First-principles data

Within DFT (PBEsol), the (110) surface plane of W2PtPd3 [#25] (slab thickness = 9.0 Å) is found to have a surface energy of 2.30 J/m².